First-principles data

We ran DFT-r2SCAN on Co<sub>3</sub>PtNi<sub>2</sub> [C2/m] and found that its total magnetic moment per atom is 1.2 μB/atom.